First-principles data

## α-quartz SiO2(0001), geminal silanol density 9.7 nm⁻², band of the bend of OH bonded to Si (mixed with the antisymmetric Si-O stretch of OH bonded to Si; 6 modes per cell) at the reacting site before the step O-H* + HfCl4 → O-HfCl3* + HCl, 1.4 nm² cell
DFT-PBEsol results
remark: not checked against measurements; rough, from few k-points
integrated IR absorption intensity per cell, summed over both in-plane polarisations: 450 km/mol